{"formula": "TaHf4SSe9", "sg": "P1", "case": "neutral Se vacancy (VSe) (site 2 of 9), supercell of 30 atoms", "xc": "LDA", "electronic DOS in a window of about ±0.4 eV centered on the Fermi energy [states/eV per atom]": 0.328}
{"formula": "AlCu4Sc", "sg": "F-43m", "case": "Ga at the Al position (GaAl), 1-in-4 replacement", "xc": "r2SCAN+D3(BJ)-ATM", "electronic DOS in a window of about ±0.4 eV centered on the Fermi energy [states/eV per atom]": 0.236}